formula	symmetry	functional	calculated lowest direct bandgap [eV]
AlMgLiS3	Cc, No. 9	HSE06	4.92
CoSiN2	Pna21	HSE06	3.77
Mg10ZnO10(OH)F	R3m	HSE06	4.43
AgLaO2	R-3m, No. 166	HSE06	4.28